DFT results

Calculations on K2SrY2Se5 [P2/m, #10] with r2SCAN+rVV10 yield a computed band gap of 2.01 eV.
Calculations on Fe3BeSi3 [I4mm] with r2SCAN yield a net moment of 0.00 μB per atom.
With PBE, we obtain for Zr5Ge2Te4 [R-3m] an energy of formation of -0.84 eV per atom.
Calculations on Ba2La2Cu2Tc2O11 [P4/mmm, #123] with r2SCAN+rVV10 yield a volume of 13.0 Å³ per atom.
With HSE06, we obtain for TlAgAsTe2 [P21/c, #14] a computed band gap of 1.12 eV.
With AFQMC on cohesion (with the RPA's size correction), we obtain for Li2BaCaN2 [P-4m2, #115] a cohesive energy by AFQMC of 3.38 eV per atom and a share of the cohesive energy that comes from correlation of 53 %.
With PBE, we obtain for EuAu2 [P6/mmm, #191] an energy of formation of -0.77 eV per atom.
Calculations on NiVS2 [P2/c, #13] with r2SCAN yield a density of 4.89 g/cm³, an energy above competing phases of 57 meV/atom and a cohesive energy of 4.69 eV/atom.